Within LDA, Hf4AgGaN2 (P-6m2) (remark: doubtful: it includes the strain energy of another functional's geometry) is found to have a formation energy per atom of -1.21 eV/atom. CuTi3 (P4/mmm, #123) was studied in r2SCAN, where its formation energy per atom equals -0.06 eV/atom. MgY2SiO6 (R-3) was studied in r2SCAN, where its formation energy per atom equals -3.43 eV/atom. Al4Ti2Ta (I4/mmm, #139) was studied in r2SCAN, where its formation energy per atom equals -0.31 eV/atom.